Relaxed structures from a DFT study of these cases:
- P on Si's site with added H near the interface of pseudomorphic Si0.5Ge0.5 on Si(001)
- P on Si's site near the interface of pseudomorphic Si0.5Ge0.5 on Si(001)

They can include metastable forms and reference structures, such as a clean host or a free molecule. Learned potentials proposed many of the starting structures, and made any amorphous part.

A periodic cell (Ge60HPSi179, charge +1, net moment 1 μB), relaxed in r2SCAN:
241
Lattice="12.174 0 0 0 12.174 0 0 0 33.1968" pbc="T T T"
Ge 7.907 0.601 0.706
Si 11.588 1.824 0.69
Si 3.042 3.028 0.744
Si 6.669 4.272 0.688
Ge 10.342 5.477 0.684
Ge 1.831 6.676 0.732
Si 5.463 7.97 0.704
Ge 9.116 9.168 0.718
Ge 0.627 10.318 0.716
Si 4.266 11.577 0.74
Ge 0.023 0.026 2.124
Si 3.651 1.212 2.123
Ge 7.248 2.457 2.12
Ge 10.994 3.632 2.112
Si 2.413 4.821 2.124
Ge 6.072 6.114 2.067
Ge 9.783 7.321 2.142
Si 1.226 8.502 2.136
Si 4.891 9.767 2.109
Si 8.479 10.966 2.138
Si 1.863 0.615 3.523
Si 5.445 1.792 3.525
Ge 9.126 3.042 3.528
Si 0.625 4.259 3.529
Ge 4.229 5.476 3.51
Ge 7.898 6.73 3.536
Si 11.634 7.881 3.527
Ge 3.056 9.149 3.518
Si 6.682 10.363 3.519
Ge 10.318 11.558 3.516
Ge 1.224 2.427 4.947
Ge 4.863 3.618 4.947
Si 0.023 6.065 4.894
Si 3.647 7.305 4.907
Si 7.286 8.562 4.902
Ge 10.991 9.701 4.911
Si 2.465 11.002 4.91
Si 6.08 12.171 4.905
Ge 9.724 1.212 4.994
Ge 8.497 4.872 4.968
Si 7.851 0.612 6.328
Ge 10.394 5.473 6.348
Ge 1.845 6.656 6.314
Ge 5.475 7.899 6.292
Ge 9.123 9.086 6.324
Ge 0.644 10.413 6.335
Si 4.267 11.592 6.279
Si 11.577 1.811 6.374
Si 3.038 3.051 6.364
Si 6.689 4.215 6.354
Ge 3.659 1.21 7.741
Si 7.266 2.408 7.716
Si 10.994 3.621 7.723
Si 2.466 4.844 7.745
Ge 6.086 6.046 7.749
Ge 1.204 8.517 7.735
Ge 4.853 9.772 7.698
Ge 8.552 10.983 7.721
Si 0.009 0.032 7.78
Si 9.722 7.274 7.755
Si 5.487 1.853 9.138
Ge 9.135 3.004 9.074
Si 4.252 5.432 9.143
Si 7.925 6.684 9.118
Ge 6.703 10.358 9.142
Si 10.384 11.54 9.135
Si 1.822 0.61 9.152
Ge 0.633 4.229 9.15
Ge 11.53 7.892 9.176
Ge 3.037 9.143 9.172
Ge 9.745 1.172 10.546
Si 4.839 3.627 10.526
Ge 8.521 4.858 10.506
Si 10.921 9.743 10.544
Si 2.407 10.989 10.527
Ge 6.114 0.051 10.565
Si 1.268 2.404 10.561
Si 0.04 6.064 10.554
Ge 3.667 7.252 10.566
Ge 7.318 8.488 10.554
Si 3.057 3.029 11.943
Ge 6.675 4.203 11.938
Ge 10.379 5.468 11.934
Si 9.131 9.168 11.944
Ge 0.591 10.355 11.925
Ge 4.221 11.59 11.937
Si 7.941 0.605 11.995
Ge 11.613 1.791 11.963
Si 1.833 6.621 11.95
Si 5.496 7.868 11.952
Si 3.653 1.241 13.339
Si 2.437 4.825 13.342
Ge 9.703 7.322 13.341
Ge 1.233 8.471 13.315
Ge 4.891 9.712 13.32
Si 8.569 10.966 13.341
Si 7.34 2.408 13.363
Ge 10.963 3.633 13.405
Ge 6.064 6.057 13.388
Si 12.171 12.139 13.382
Ge 1.845 0.597 14.741
Si 0.645 4.253 14.747
Ge 6.741 10.36 14.743
Si 10.363 11.541 14.744
Ge 5.486 1.818 14.755
Si 9.102 3.037 14.773
Si 4.22 5.419 14.762
Si 7.919 6.635 14.757
Ge 11.562 7.919 14.769
Ge 3.072 9.062 14.775
Ge 7.329 8.468 16.147
Si 10.981 9.761 16.146
Ge 9.726 1.189 16.163
Ge 1.224 2.447 16.182
Si 4.866 3.648 16.16
Si 8.522 4.846 16.152
Ge 0.023 6.052 16.174
Si 3.648 7.214 16.153
Ge 2.462 10.928 16.203
Si 6.089 12.16 16.164
Si 6.696 4.239 17.517
Si 10.337 5.432 17.536
Si 5.47 7.822 17.498
Si 9.195 9.079 17.503
Si 7.866 0.577 17.563
Si 11.557 1.817 17.566
Si 3.08 3.041 17.561
Si 1.856 6.682 17.567
Si 0.591 10.341 17.562
Si 4.319 11.57 17.576
Si 4.866 9.648 18.839
Si 8.571 10.89 18.845
Si 3.652 1.212 18.932
Si 7.297 2.426 18.913
Si 10.951 3.635 18.922
Si 2.448 4.859 18.927
Si 6.094 6.048 18.907
Si 9.782 7.274 18.896
Si 1.243 8.523 18.909
Si 12.15 12.164 18.92
P 6.825 9.949 19.99
Si 7.949 6.631 20.239
Si 1.806 0.617 20.279
Si 5.446 1.92 20.282
Si 9.126 3.025 20.275
Si 0.608 4.258 20.276
Si 4.258 5.506 20.284
Si 11.593 7.898 20.275
Si 3.062 9.153 20.295
Si 10.323 11.548 20.3
H 6.399 11.218 20.922
Si 9.725 1.215 21.648
Si 1.209 2.443 21.645
Si 8.533 4.841 21.646
Si 0.008 6.081 21.644
Si 3.643 7.321 21.642
Si 7.34 8.425 21.617
Si 10.971 9.726 21.633
Si 2.434 10.984 21.642
Si 4.851 3.712 21.669
Si 5.982 0.322 21.879
Si 11.556 1.834 23.005
Si 3.026 3.064 23.013
Si 6.697 4.286 23.014
Si 10.35 5.484 23.002
Si 1.822 6.708 23.009
Si 5.466 7.948 22.986
Si 9.131 9.158 22.984
Si 0.61 10.36 23.003
Si 7.938 0.675 23.078
Si 4.197 11.61 23.072
Si 12.165 0.012 24.367
Si 3.614 1.265 24.415
Si 7.309 2.493 24.418
Si 10.953 3.665 24.372
Si 2.428 4.889 24.374
Si 6.093 6.122 24.361
Si 9.725 7.317 24.353
Si 1.213 8.536 24.365
Si 4.872 9.765 24.369
Si 8.508 10.968 24.372
Si 5.471 1.85 25.744
Si 0.601 4.281 25.733
Si 4.261 5.501 25.721
Si 7.913 6.717 25.732
Si 11.553 7.934 25.72
Si 3.039 9.145 25.722
Si 6.69 10.363 25.738
Si 10.34 11.577 25.729
Si 1.794 0.636 25.755
Si 9.142 3.079 25.761
Si 6.081 0.017 27.094
Si 9.735 1.231 27.097
Si 1.2 2.464 27.108
Si 4.869 3.679 27.095
Si 8.522 4.899 27.11
Si 12.161 6.109 27.088
Si 3.646 7.32 27.085
Si 7.3 8.536 27.095
Si 10.949 9.754 27.092
Si 2.43 10.973 27.085
Si 1.819 6.715 28.447
Si 5.471 7.92 28.446
Si 0.608 10.363 28.445
Si 4.254 11.578 28.448
Si 7.906 0.621 28.454
Si 11.557 1.842 28.464
Si 3.04 3.066 28.452
Si 6.694 4.274 28.46
Si 10.347 5.501 28.465
Si 9.123 9.147 28.457
Si 0.009 0.014 29.812
Si 3.648 1.233 29.807
Si 7.296 2.442 29.819
Si 10.951 3.667 29.821
Si 2.432 4.891 29.811
Si 6.076 6.097 29.814
Si 9.729 7.322 29.82
Si 1.215 8.543 29.809
Si 4.865 9.747 29.8
Si 8.516 10.974 29.817
Si 1.835 0.616 31.181
Si 5.463 1.837 31.178
Si 9.125 3.048 31.175
Si 0.616 4.265 31.171
Si 4.255 5.491 31.183
Si 7.896 6.707 31.175
Si 11.561 7.931 31.164
Si 3.047 9.142 31.169
Si 6.682 10.358 31.165
Si 10.354 11.582 31.163
Si 9.764 1.229 32.532
Si 1.234 2.443 32.544
Si 4.843 3.656 32.549
Si 8.482 4.865 32.521
Si 0.004 6.1 32.502
Si 3.665 7.327 32.535
Si 7.276 8.533 32.528
Si 10.955 9.756 32.514
Si 2.471 10.966 32.54
Si 6.055 12.173 32.526

A periodic cell (Ge60HPSi179, charge +2), relaxed in r2SCAN:
241
Lattice="12.174 0 0 0 12.174 0 0 0 33.1968" pbc="T T T"
Ge 7.903 0.605 0.695
Si 11.583 1.829 0.679
Si 3.038 3.034 0.737
Si 6.667 4.274 0.677
Ge 10.338 5.481 0.671
Ge 1.826 6.682 0.72
Si 5.457 7.974 0.694
Ge 9.11 9.172 0.705
Ge 0.621 10.321 0.702
Si 4.26 11.582 0.732
Ge 0.018 0.034 2.117
Si 3.644 1.219 2.119
Ge 7.241 2.463 2.115
Ge 10.989 3.642 2.107
Si 2.406 4.831 2.118
Ge 6.066 6.119 2.061
Ge 9.777 7.329 2.136
Si 1.219 8.51 2.13
Si 4.884 9.773 2.104
Si 8.472 10.972 2.134
Si 1.857 0.619 3.517
Si 5.44 1.797 3.519
Ge 9.123 3.047 3.519
Si 0.623 4.266 3.523
Ge 4.226 5.482 3.502
Ge 7.896 6.731 3.526
Si 11.629 7.887 3.519
Ge 3.051 9.155 3.51
Si 6.677 10.367 3.513
Ge 10.314 11.565 3.505
Si 6.075 0.006 4.907
Ge 1.218 2.436 4.948
Ge 4.857 3.628 4.948
Si 0.018 6.076 4.896
Si 3.641 7.314 4.907
Si 7.28 8.569 4.904
Ge 10.985 9.712 4.912
Si 2.459 11.01 4.911
Ge 9.72 1.222 4.997
Ge 8.492 4.88 4.972
Si 7.85 0.619 6.327
Ge 10.393 5.478 6.347
Ge 1.843 6.662 6.313
Ge 5.471 7.904 6.289
Ge 9.12 9.09 6.321
Ge 0.641 10.417 6.335
Si 4.263 11.598 6.277
Si 11.575 1.817 6.373
Si 3.035 3.056 6.363
Si 6.684 4.221 6.352
Ge 3.655 1.219 7.75
Si 7.264 2.42 7.726
Si 10.992 3.63 7.735
Ge 1.2 8.525 7.746
Ge 4.849 9.783 7.707
Ge 8.547 10.992 7.731
Si 0.006 0.042 7.79
Si 2.463 4.854 7.754
Ge 6.08 6.057 7.758
Si 9.718 7.283 7.766
Si 5.487 1.858 9.143
Ge 9.134 3.014 9.08
Si 7.922 6.688 9.123
Ge 6.701 10.362 9.148
Si 10.382 11.547 9.14
Si 1.822 0.62 9.16
Ge 0.635 4.237 9.158
Si 4.252 5.438 9.151
Ge 11.529 7.897 9.185
Ge 3.037 9.149 9.178
Si 4.841 3.636 10.544
Ge 8.519 4.869 10.531
Si 2.404 10.999 10.542
Ge 6.109 0.06 10.582
Ge 9.741 1.184 10.561
Si 1.274 2.42 10.581
Si 0.036 6.071 10.576
Ge 3.666 7.263 10.585
Ge 7.316 8.495 10.572
Si 10.917 9.754 10.562
Ge 0.592 10.362 11.937
Ge 4.219 11.598 11.95
Si 7.939 0.61 12.008
Ge 11.614 1.804 11.968
Si 3.065 3.043 11.967
Ge 6.675 4.208 11.957
Ge 10.377 5.473 11.957
Si 1.834 6.631 11.964
Si 5.498 7.877 11.969
Si 9.13 9.173 11.96
Ge 1.229 8.48 13.341
Ge 4.893 9.727 13.344
Si 3.661 1.252 13.367
Si 7.339 2.413 13.392
Ge 10.956 3.634 13.434
Si 2.447 4.85 13.373
Ge 6.063 6.068 13.413
Ge 9.699 7.332 13.372
Si 8.564 10.974 13.364
Si 12.167 12.156 13.393
Ge 1.84 0.611 14.746
Ge 5.497 1.815 14.79
Si 9.103 3.024 14.807
Si 0.648 4.268 14.756
Si 4.228 5.455 14.805
Si 7.913 6.643 14.784
Ge 11.559 7.933 14.794
Ge 3.073 9.075 14.79
Ge 6.735 10.384 14.771
Si 10.363 11.564 14.754
Si 6.124 0.002 16.231
Ge 9.695 1.169 16.218
Ge 1.223 2.465 16.192
Si 4.875 3.664 16.181
Si 8.526 4.848 16.173
Ge 0.021 6.06 16.192
Si 3.667 7.263 16.213
Ge 7.319 8.486 16.168
Si 10.961 9.787 16.161
Ge 2.447 10.944 16.208
Si 6.705 4.247 17.539
Si 9.181 9.097 17.504
Si 11.559 1.827 17.566
Si 3.081 3.058 17.568
Si 10.338 5.439 17.558
Si 1.853 6.696 17.583
Si 5.484 7.897 17.582
Si 0.583 10.352 17.57
Si 4.299 11.585 17.571
Si 7.912 0.465 17.681
Si 0.016 0.022 18.918
Si 3.663 1.228 18.927
Si 7.318 2.404 18.899
Si 10.952 3.639 18.931
Si 2.445 4.868 18.937
Si 6.092 6.062 18.923
Si 9.758 7.291 18.889
Si 1.208 8.524 18.921
Si 4.832 9.744 18.936
Si 8.595 10.676 19.145
H 8.9 9.429 20.136
Si 7.915 6.728 20.247
Si 1.836 0.623 20.283
Si 5.489 1.843 20.268
Si 9.114 3.067 20.28
Si 0.606 4.268 20.282
Si 4.269 5.476 20.293
Si 11.557 7.926 20.281
Si 3.019 9.134 20.304
P 6.578 10.368 20.318
Si 10.403 11.622 20.319
Si 6.05 0.015 21.648
Si 9.74 1.257 21.649
Si 1.214 2.445 21.644
Si 8.51 4.904 21.635
Si 12.169 6.099 21.639
Si 3.65 7.305 21.647
Si 7.304 8.566 21.606
Si 10.972 9.766 21.645
Si 4.872 3.652 21.656
Si 2.423 10.97 21.651
Si 7.918 0.6 22.989
Si 11.566 1.847 23.013
Si 3.039 3.054 23.005
Si 6.697 4.278 23.002
Si 10.342 5.496 22.997
Si 1.82 6.705 23.003
Si 5.481 7.938 22.987
Si 9.131 9.171 22.984
Si 0.611 10.355 23.019
Si 4.242 11.566 23.016
Si 7.294 2.437 24.346
Si 9.72 7.325 24.346
Si 12.168 0.013 24.366
Si 3.646 1.232 24.366
Si 10.951 3.673 24.365
Si 2.428 4.881 24.363
Si 6.083 6.107 24.354
Si 1.218 8.53 24.37
Si 4.863 9.743 24.368
Si 8.516 10.966 24.372
Si 1.82 0.625 25.724
Si 5.476 1.839 25.719
Si 9.124 3.047 25.714
Si 0.602 4.282 25.726
Si 4.258 5.496 25.716
Si 7.908 6.709 25.719
Si 11.551 7.933 25.714
Si 3.04 9.141 25.729
Si 6.688 10.358 25.726
Si 10.344 11.581 25.727
Si 6.078 0.012 27.08
Si 9.732 1.231 27.086
Si 1.212 2.455 27.082
Si 4.866 3.667 27.075
Si 8.511 4.875 27.075
Si 12.16 6.108 27.081
Si 3.644 7.314 27.082
Si 7.296 8.53 27.082
Si 10.947 9.753 27.085
Si 2.428 10.972 27.08
Si 7.903 0.621 28.442
Si 11.563 1.842 28.442
Si 3.042 3.062 28.438
Si 6.69 4.269 28.442
Si 10.338 5.488 28.439
Si 1.816 6.716 28.441
Si 5.471 7.919 28.439
Si 9.12 9.144 28.444
Si 0.605 10.366 28.439
Si 4.253 11.58 28.439
Si 0.003 0.018 29.802
Si 3.643 1.234 29.799
Si 7.29 2.442 29.807
Si 10.952 3.664 29.803
Si 2.43 4.889 29.799
Si 6.073 6.093 29.801
Si 9.721 7.313 29.8
Si 1.21 8.545 29.8
Si 4.86 9.748 29.79
Si 8.51 10.973 29.805
Si 11.554 7.929 31.147
Si 1.831 0.62 31.172
Si 5.46 1.841 31.169
Si 9.125 3.049 31.159
Si 0.614 4.266 31.158
Si 4.252 5.492 31.171
Si 7.893 6.707 31.161
Si 3.043 9.146 31.16
Si 6.678 10.361 31.155
Si 10.349 11.585 31.151
Si 6.047 0.003 32.519
Si 9.758 1.234 32.523
Si 1.229 2.449 32.536
Si 4.836 3.66 32.541
Si 8.477 4.866 32.509
Si 12.172 6.104 32.49
Si 3.66 7.33 32.525
Si 7.269 8.535 32.516
Si 10.947 9.758 32.501
Si 2.465 10.972 32.532

A periodic cell (Ge60HPSi179, charge +2), relaxed in r2SCAN:
241
Lattice="12.174 0 0 0 12.174 0 0 0 33.1968" pbc="T T T"
Ge 7.908 0.6 0.699
Si 11.589 1.825 0.685
Si 3.042 3.029 0.742
Si 6.67 4.271 0.683
Ge 10.341 5.477 0.677
Ge 1.831 6.677 0.728
Si 5.462 7.969 0.701
Ge 9.116 9.168 0.713
Ge 0.627 10.319 0.711
Si 4.267 11.576 0.737
Ge 0.024 0.029 2.122
Si 3.651 1.212 2.121
Ge 7.248 2.456 2.118
Ge 10.995 3.634 2.11
Si 2.412 4.823 2.123
Ge 6.071 6.113 2.065
Ge 9.783 7.321 2.141
Si 1.225 8.505 2.135
Si 4.89 9.767 2.108
Si 8.479 10.967 2.138
Si 1.864 0.614 3.519
Si 5.445 1.791 3.521
Ge 9.127 3.041 3.522
Si 0.626 4.259 3.526
Ge 4.229 5.476 3.506
Ge 7.898 6.727 3.53
Si 11.633 7.881 3.522
Ge 3.056 9.148 3.515
Si 6.683 10.361 3.516
Ge 10.319 11.559 3.51
Ge 1.224 2.428 4.947
Ge 4.863 3.618 4.947
Si 0.023 6.066 4.895
Si 3.646 7.304 4.909
Si 7.286 8.561 4.905
Ge 10.99 9.703 4.912
Si 2.465 11.002 4.911
Si 6.08 12.171 4.906
Ge 9.726 1.213 4.997
Ge 8.496 4.87 4.97
Si 7.853 0.611 6.326
Ge 10.394 5.471 6.346
Ge 1.845 6.655 6.313
Ge 5.475 7.898 6.29
Ge 9.124 9.085 6.322
Ge 0.645 10.411 6.332
Si 4.268 11.59 6.277
Si 11.579 1.81 6.372
Si 3.039 3.05 6.361
Si 6.688 4.213 6.352
Ge 3.658 1.208 7.743
Si 7.268 2.408 7.719
Si 10.994 3.62 7.727
Si 2.466 4.843 7.747
Ge 1.204 8.516 7.738
Ge 4.853 9.772 7.702
Ge 8.551 10.983 7.724
Si 0.01 0.03 7.782
Ge 6.084 6.046 7.753
Si 9.722 7.273 7.758
Si 5.488 1.851 9.137
Ge 9.136 3.003 9.075
Si 4.251 5.43 9.144
Si 7.925 6.682 9.117
Ge 6.704 10.357 9.143
Si 10.385 11.539 9.134
Si 1.823 0.609 9.153
Ge 0.634 4.227 9.151
Ge 11.53 7.891 9.176
Ge 3.037 9.141 9.172
Si 4.84 3.625 10.529
Ge 8.521 4.858 10.512
Si 10.92 9.743 10.547
Si 2.408 10.987 10.53
Ge 6.113 0.05 10.57
Ge 9.747 1.171 10.551
Si 1.268 2.403 10.565
Si 0.041 6.063 10.557
Ge 3.664 7.251 10.572
Ge 7.318 8.486 10.558
Si 3.058 3.028 11.943
Ge 6.676 4.201 11.939
Ge 10.381 5.466 11.935
Si 9.132 9.166 11.946
Ge 0.591 10.354 11.925
Ge 4.221 11.589 11.94
Si 7.942 0.604 11.996
Ge 11.615 1.79 11.967
Si 1.831 6.619 11.955
Si 5.497 7.867 11.953
Si 3.653 1.241 13.343
Si 2.439 4.824 13.347
Ge 9.705 7.32 13.343
Ge 1.227 8.472 13.32
Ge 4.892 9.71 13.324
Si 8.568 10.964 13.344
Si 7.341 2.407 13.366
Ge 10.963 3.632 13.409
Ge 6.062 6.056 13.389
Si -0.001 12.136 13.385
Ge 1.845 0.598 14.742
Si 0.647 4.252 14.749
Ge 6.74 10.361 14.745
Si 10.364 11.541 14.745
Ge 5.487 1.819 14.755
Si 9.103 3.037 14.775
Si 4.222 5.42 14.765
Si 7.919 6.632 14.755
Ge 11.558 7.918 14.776
Ge 3.07 9.062 14.775
Ge 7.329 8.466 16.145
Ge 9.729 1.189 16.163
Ge 1.223 2.446 16.184
Si 4.867 3.648 16.162
Si 8.522 4.846 16.154
Ge 0.025 6.051 16.177
Si 3.649 7.216 16.157
Si 10.975 9.764 16.153
Ge 2.462 10.928 16.203
Si 6.088 12.161 16.165
Si 6.698 4.236 17.518
Si 10.338 5.43 17.537
Si 5.475 7.817 17.498
Si 9.189 9.072 17.509
Si 7.868 0.577 17.561
Si 11.558 1.816 17.569
Si 3.081 3.038 17.56
Si 1.858 6.681 17.571
Si 0.592 10.341 17.562
Si 4.319 11.568 17.575
Si 4.87 9.648 18.841
Si 8.569 10.891 18.848
Si 3.65 1.208 18.931
Si 7.303 2.424 18.914
Si 10.952 3.635 18.923
Si 2.449 4.855 18.927
Si 6.095 6.044 18.906
Si 9.787 7.272 18.898
Si 1.244 8.523 18.91
Si 12.151 12.163 18.92
P 6.817 9.981 20.012
Si 7.949 6.638 20.236
Si 1.807 0.618 20.28
Si 5.447 1.919 20.278
Si 9.127 3.03 20.277
Si 0.609 4.259 20.276
Si 4.26 5.503 20.283
Si 11.596 7.9 20.277
Si 3.064 9.152 20.296
Si 10.326 11.548 20.301
H 6.394 11.21 20.916
Si 9.727 1.218 21.645
Si 1.207 2.442 21.645
Si 8.53 4.848 21.647
Si 0.007 6.081 21.644
Si 3.641 7.318 21.64
Si 7.34 8.431 21.621
Si 10.972 9.726 21.634
Si 2.432 10.983 21.641
Si 4.85 3.71 21.672
Si 5.972 0.345 21.897
Si 11.556 1.835 23.006
Si 3.024 3.066 23.013
Si 6.696 4.288 23.015
Si 10.348 5.487 23.002
Si 1.821 6.709 23.009
Si 5.462 7.947 22.985
Si 9.134 9.16 22.987
Si 0.61 10.36 23.005
Si 7.941 0.671 23.076
Si 4.197 11.606 23.072
Si 12.164 0.012 24.368
Si 3.617 1.271 24.414
Si 7.304 2.495 24.418
Si 10.952 3.666 24.369
Si 2.427 4.891 24.374
Si 6.092 6.124 24.361
Si 9.725 7.318 24.354
Si 1.212 8.536 24.365
Si 4.872 9.763 24.372
Si 8.508 10.966 24.375
Si 5.471 1.85 25.747
Si 0.6 4.282 25.732
Si 4.261 5.501 25.72
Si 7.912 6.718 25.732
Si 11.553 7.935 25.72
Si 3.038 9.145 25.723
Si 6.69 10.361 25.738
Si 10.341 11.578 25.731
Si 1.796 0.634 25.752
Si 9.142 3.077 25.758
Si 6.081 0.016 27.094
Si 9.735 1.231 27.097
Si 1.202 2.466 27.103
Si 4.868 3.682 27.096
Si 8.519 4.899 27.107
Si 12.16 6.11 27.087
Si 3.645 7.321 27.084
Si 7.3 8.537 27.096
Si 10.948 9.755 27.092
Si 2.431 10.973 27.085
Si 1.819 6.715 28.444
Si 5.469 7.921 28.445
Si 0.607 10.365 28.444
Si 4.254 11.579 28.447
Si 7.905 0.622 28.452
Si 11.56 1.842 28.46
Si 3.039 3.066 28.451
Si 6.694 4.275 28.459
Si 10.345 5.501 28.461
Si 9.124 9.148 28.455
Si 0.01 0.016 29.811
Si 3.647 1.234 29.805
Si 7.295 2.442 29.818
Si 10.952 3.669 29.817
Si 2.431 4.892 29.81
Si 6.075 6.099 29.813
Si 9.726 7.323 29.818
Si 1.215 8.544 29.806
Si 4.863 9.748 29.799
Si 8.515 10.975 29.815
Si 1.837 0.617 31.179
Si 5.463 1.838 31.176
Si 9.126 3.047 31.169
Si 0.616 4.265 31.168
Si 4.254 5.491 31.18
Si 7.896 6.708 31.172
Si 11.561 7.93 31.159
Si 3.046 9.142 31.166
Si 6.682 10.358 31.162
Si 10.355 11.583 31.159
Si 6.053 0 32.524
Si 9.765 1.231 32.529
Si 1.235 2.445 32.541
Si 4.842 3.657 32.547
Si 8.481 4.865 32.516
Si 0.003 6.102 32.5
Si 3.664 7.328 32.533
Si 7.275 8.534 32.526
Si 10.955 9.758 32.511
Si 2.471 10.968 32.538
